Simulation summary

Compound; Symmetry; Functional; Result
CdCl₆K₂Zn; R3̄, rhombohedral; r2SCAN+rVV10; "quadrupole coupling size (Cl) 23.9 MHz; highest NQR line (Cl) 12.0 MHz"
Bi₂PZr₆; P6̄2m, hexagonal; r²SCAN; "electrons per atom (filled shells, Zr 4d) 3.2; band centre from the Fermi level (filled shells, Zr 4d) -1.98 eV; electrons per atom (filled shells, Bi 6s) 1.6; band centre from the Fermi level (filled shells, Bi 6s) -12.02 eV; electrons per atom (filled shells, Bi 6p) 3.6; band centre from the Fermi level (filled shells, Bi 6p) -3.77 eV"